Computed values

According to PBE0-D3(BJ)/SMD//B3LYP-D4, Si–O bond cleavage in the tin silicate cluster model Si(OH)$_{3}$–OSn(OH)$_{3}$ by F⁻ in aqueous solution (3 additional explicit water molecules, 1 M etchant, associative mechanism) (remark: this method missed its lab check; includes the metal's uptake of water; the metal may hold too few waters; forms with a further bridge, which can be much lower, were left out) has a Gibbs energy of the reactant complex relative to the separated reactants (25 °C) of -47.1 kJ/mol, a Gibbs energy of the first transition state relative to the separated reactants (Si-F forms, 25 °C) of 10.1 kJ/mol, a Gibbs energy of the first intermediate relative to the separated reactants (adduct, 25 °C) of 4.7 kJ/mol, a Gibbs energy of the second transition state relative to the separated reactants (2 H transfers, 25 °C) of 13.9 kJ/mol, a Gibbs energy of the second intermediate relative to the separated reactants (adduct, 25 °C) of -16.5 kJ/mol and a Gibbs energy of the third transition state relative to the separated reactants (Si-O breaks, 25 °C) of -4.8 kJ/mol.
According to LC-ωPBE-D3(BJ)/SMD//B3LYP-D4, the aqueous cleavage of the Ti-N bond of Ti(OH)3-NHTi(OH)3 (a cluster model of the oxidised surface of a nitride of Ti) by HF2⁻ with NH4⁺ (3 additional explicit water molecules, 1 M preassociated etchant, incoming ligand binds to the metal first) (remark: this method missed its lab check; includes the metal's uptake of water; the metal may hold too few waters; forms with a further bridge, which can be much lower, were left out) has a Gibbs energy of the reactant complex relative to the separated reactants (25 °C) of -8.7 kJ/mol, a Gibbs energy of the first transition state relative to the separated reactants (Ti-F forms and H transfer, 25 °C) of 14.1 kJ/mol, a Gibbs energy of the first intermediate relative to the separated reactants (with the bond whole and a new group other than water on the metal, 25 °C) of -52.4 kJ/mol, a Gibbs energy of the second transition state relative to the separated reactants (Ti-F forms, 25 °C) of -29.3 kJ/mol, a Gibbs energy of the second intermediate relative to the separated reactants (with the bond whole and a new group other than water on the metal, 25 °C) of -72.4 kJ/mol and a Gibbs energy of the third transition state relative to the separated reactants (Ti-N breaks, 25 °C) of -46.5 kJ/mol.
According to ωB97M-V/SMD//B3LYP-D4, the H$_{2}$SO$_{4}$-induced splitting of the Si–N bond in a water-solvated silicon nitride cluster (Si(OH)$_{3}$-NHSiH$_{3}$) (3 more waters included explicitly, 1 mol dm⁻³ etchant with its components already associated, proceeds associatively) (remark: this method missed its lab check) has a Gibbs energy of the reactant complex relative to the separated reactants (25 °C) of 7.0 kJ/mol, a Gibbs energy of the first transition state relative to the separated reactants (Si-O forms, 25 °C) of 29.0 kJ/mol, a Gibbs energy of the intermediate relative to the separated reactants (adduct, 25 °C) of 1.8 kJ/mol, a Gibbs energy of the second transition state relative to the separated reactants (Si-N breaks, 25 °C) of 19.1 kJ/mol and a Gibbs energy of the product complex relative to the separated reactants (25 °C) of -42.7 kJ/mol.
According to ωB97M-V/C-PCM//B3LYP-D4, Si-Ge bond breaking by OH⁻(aq) in SiGe modeled as a Si(GeH$_{3}$)F$_{2}$-GeH$_{3}$ cluster (3 additional explicit water molecules, 1 M etchant, associative mechanism) (remark: this method missed its lab check) has a Gibbs energy of the reactant complex relative to the separated reactants (25 °C) of 39.1 kJ/mol, a Gibbs energy of the first intermediate relative to the separated reactants (adduct, 25 °C) of -63.1 kJ/mol, a Gibbs energy of the second transition state relative to the separated reactants (Si-Ge breaks, 25 °C) of -41.6 kJ/mol, a Gibbs energy of the second intermediate relative to the separated reactants (with the bond broken and a new group on the center, 25 °C) of -51.4 kJ/mol, a Gibbs energy of the third transition state relative to the separated reactants (H transfer, 25 °C) of -51.4 kJ/mol and a Gibbs energy of the product complex relative to the separated reactants (25 °C) of -157.8 kJ/mol.
At the ωB97M-V/SMD//B3LYP-D4 level, the aqueous cleavage of the Hf-O bond of Hf(OH)3-OAl(OH)2(H2O) (a cluster model of doped or mixed HfO2) by HF (3 additional explicit waters, etchant concentration 1 mol/L, via initial coordination of the entering group to the metal) (remark: this method missed its lab check; includes the metal's uptake of water; the metal may hold too few waters; forms with a further bridge, which can be much lower, were left out) shows a Gibbs energy of the reactant complex relative to the separated reactants (25 °C) of -82.7 kJ/mol, a Gibbs energy of the first transition state relative to the separated reactants (Hf-F forms, 25 °C) of -43.6 kJ/mol, a Gibbs energy of the intermediate relative to the separated reactants (with the bond whole and a new group other than water on the metal, 25 °C) of -121.5 kJ/mol, a Gibbs energy of the second transition state relative to the separated reactants (Hf-O breaks, 25 °C) of -69.7 kJ/mol and a Gibbs energy of the product complex relative to the separated reactants (25 °C) of -114.9 kJ/mol.
According to LC-ωPBE-D3(BJ)/SMD//B3LYP-D4, F⁻-induced Si–Si bond scission in the silicon model cluster Si(OH)F$_{2}$–SiH$_{3}$ in water (3 additional explicit water molecules, 1 M etchant, associative mechanism) (remark: this method missed its lab check) has a Gibbs energy of the reactant complex relative to the separated reactants (25 °C) of 15.7 kJ/mol, a Gibbs energy of the first intermediate relative to the separated reactants (adduct, 25 °C) of -3.7 kJ/mol, a Gibbs energy of the second transition state relative to the separated reactants (Si-Si breaks, 25 °C) of 87.3 kJ/mol, a Gibbs energy of the second intermediate relative to the separated reactants (with the bond broken and a new group on the center, 25 °C) of 69.0 kJ/mol, a Gibbs energy of the third transition state relative to the separated reactants (2 H transfers, 25 °C) of 70.8 kJ/mol and a Gibbs energy of the product complex relative to the separated reactants (25 °C) of -107.1 kJ/mol.
According to ωB97M-V/SMD//B3LYP-D4, the aqueous cleavage of the Si-O bond of Si(CH2NH2)(OH)2-OSiH3 (a cluster model of a low-k film or a silane's monolayer) by HF with H3O⁺ (3 more waters included explicitly, 1 mol dm⁻³ etchant with its components already associated, proceeds associatively) (remark: this method missed its lab check) has a Gibbs energy of the reactant complex relative to the separated reactants (25 °C) of -66.6 kJ/mol, a Gibbs energy of the first transition state relative to the separated reactants (Si-F forms, 25 °C) of -44.3 kJ/mol, a Gibbs energy of the first intermediate relative to the separated reactants (adduct, 25 °C) of -62.2 kJ/mol, a Gibbs energy of the second intermediate relative to the separated reactants (adduct, 25 °C) of -58.7 kJ/mol, a Gibbs energy of the third transition state relative to the separated reactants (Si-O breaks, 25 °C) of -58.6 kJ/mol and a Gibbs energy of the product complex relative to the separated reactants (25 °C) of -80.5 kJ/mol.
According to ωB97M-V/C-PCM//B3LYP-D4, Si–Ge bond oxidation by aqueous HO$_{2}$⁻ in the Si(OSiH$_{3}$)(GeH$_{3}$)$_{2}$-GeH$_{3}$ cluster model of native-oxide-covered SiGe (multistep oxidation in 1 M etchant with 3 extra explicit solvent waters) (remark: this method missed its lab check) has a Gibbs energy of the reactant complex relative to the separated reactants (25 °C) of 36.3 kJ/mol, a Gibbs energy of the intermediate relative to the separated reactants (adduct, 25 °C) of -11.6 kJ/mol, a Gibbs energy of the second transition state relative to the separated reactants (Ge-O forms, Si-Ge breaks, O-O breaks and H transfer, 25 °C) of 6.0 kJ/mol and a Gibbs energy of the product complex relative to the separated reactants (25 °C) of -448.0 kJ/mol.
According to ωB97M-V/C-PCM//B3LYP-D4, the acetic acid attack in water that cleaves the Al–O bond of an Al(OH)$_{2}$(H$_{2}$O)-OAl(OH)$_{2}$(H$_{2}$O) cluster used to model Al$_{2}$O$_{3}$ (3 additional explicit waters, etchant concentration 1 mol/L, via initial coordination of the entering group to the metal) (remark: this method missed its lab check; includes the metal's uptake of water; the metal may hold too few waters; forms with a further bridge, which can be much lower, were left out) has a Gibbs energy of the reactant complex relative to the separated reactants (25 °C) of -16.4 kJ/mol, a Gibbs energy of the first transition state relative to the separated reactants (Al-O forms and H transfer, 25 °C) of 14.9 kJ/mol, a Gibbs energy of the intermediate relative to the separated reactants (with the bond whole and a new group other than water on the metal, 25 °C) of -38.2 kJ/mol, a Gibbs energy of the second transition state relative to the separated reactants (Al-O breaks, 25 °C) of 12.9 kJ/mol and a Gibbs energy of the product complex relative to the separated reactants (25 °C) of -15.9 kJ/mol.
At the PBE0-D3(BJ)/SMD//B3LYP-D4 level, the aqueous cleavage of the Si-Si bond of SiH2(OH)-Si(SiH3)(GeH3)2 (a cluster model of SiGe) by F⁻ (3 further explicit waters, etchant at 1 mol/L, associative path) (remark: this method missed its lab check) shows a Gibbs energy of the reactant complex relative to the separated reactants (25 °C) of 19.1 kJ/mol, a Gibbs energy of the first transition state relative to the separated reactants (Si-F forms, 25 °C) of 51.1 kJ/mol, a Gibbs energy of the first intermediate relative to the separated reactants (adduct, 25 °C) of 38.1 kJ/mol, a Gibbs energy of the second transition state relative to the separated reactants (Si-Si breaks, 25 °C) of 54.8 kJ/mol, a Gibbs energy of the second intermediate relative to the separated reactants (with the bond broken and a new group on the center, 25 °C) of 23.5 kJ/mol and a Gibbs energy of the third transition state relative to the separated reactants (H transfer, 25 °C) of 28.4 kJ/mol.
At the ωB97M-V/C-PCM//B3LYP-D4 level, peracetic acid (PAA) oxidation of the Si–Si bond of the Si model cluster SiH$_{2}$(OH)–SiH$_{3}$ in aqueous solution (multistep oxidation in 1 M etchant with 3 extra explicit solvent waters) (remark: this method missed its lab check) shows a Gibbs energy of the reactant complex relative to the separated reactants (25 °C) of 24.2 kJ/mol, a Gibbs energy of the intermediate relative to the separated reactants (adduct, 25 °C) of 81.2 kJ/mol, a Gibbs energy of the second transition state relative to the separated reactants (Si-O forms, Si-Si breaks and O-O breaks, 25 °C) of 91.7 kJ/mol and a Gibbs energy of the product complex relative to the separated reactants (25 °C) of -523.0 kJ/mol.
At the r2SCAN-D4/SMD//B3LYP-D4 level, the aqueous oxidation of the Ge-H bond of Ge(SiH3)3-H (a cluster model of SiGe) by HO2⁻ (3 further explicit waters, etchant at 1 mol/L, one-step oxidation) (remark: this method missed its lab check) shows a Gibbs energy of the reactant complex relative to the separated reactants (25 °C) of 24.8 kJ/mol, a Gibbs energy of the transition state relative to the separated reactants (Ge-O forms, H-O forms, Ge-H breaks and O-O breaks, 25 °C) of 65.7 kJ/mol and a Gibbs energy of the product complex relative to the separated reactants (25 °C) of -330.4 kJ/mol.